CCSD(T)//ωB97X-D3(BJ) gives gaseous GeHBr3 (name: tribromogermane) a vertical ionization potential of 10.79 eV.